DFT (r2SCAN) gives the Frank partial of interstitial type in GaP (F-43m) (Burgers vector 1/3⟨111⟩, line along ⟨110⟩, fault plane (111), lowest core structure found, dipole array with cores 19 Å apart) (remark: not checked against measurements; the cell has little or no gap, so it may not be converged) a minimum Ga-P bond length at the Ga core of 2.28 Å, a maximum Ga–P bond length at the Ga core of 2.56 Å, a length of the shortest gallium-gallium bond at the Ga core of 2.49 Å and a longest Ga–Ga bond length in the Ga dislocation core of 2.57 Å.